First-principles data

1. fluorinated (111)-oriented bixbyite In<sub>2</sub>O<sub>3</sub> surface with 3.4 μ-F per nm², Mo atom (in F5Mo; bonded to 5 F, and to O of the surface) of reacted MoF6 (split into F5MoO (with O from the slab, on In) and F (on In)), coverage = 0.56/nm2: r²SCAN ΔSCF on r²SCAN+rVV10 geometries (remark: not checked against measurements; other products may be lower; less sure for a transition metal in a compound) initial-state Mo 3d5/2 chemical shift referenced to Mo bonded to 6 F atoms in the free MoF<sub>6</sub> molecule -1.76 eV
2. bare Ge(100) slab with p(2×2) dimer buckling, Mo atom (in MoO2; bonded to 2 O, and to 2 Ge of the surface) of the adsorbed product of the step MoO2Cl* → MoO2* + Cl* (earlier: MoO2Cl2 dissociates at its bond to Cl), coverage = 0.78/nm2: r²SCAN ΔSCF on r²SCAN+rVV10 geometries (remark: not checked against measurements; the product may have lower forms; less sure for a transition metal in a compound) initial-state component of the Mo 3d5/2 chemical shift with respect to molybdenum bonded to 2 oxygen and 2 chlorine atoms in gaseous MoO<sub>2</sub>Cl<sub>2</sub> -2.68 eV